{"compound": "IrS2", "space_group": "No. 136", "method": "DFT (PBEsol)", "mean density of states in a window of roughly ±0.2 eV centred on EF [states/eV per atom]": 0.918}
{"compound": "Al", "space_group": "P6/mmm", "method": "DFT (LDA)", "mean density of states in a window of roughly ±0.2 eV centred on EF [states/eV per atom]": 0.431, "average electron speed at the Fermi level [10⁵ m/s]": 13.88}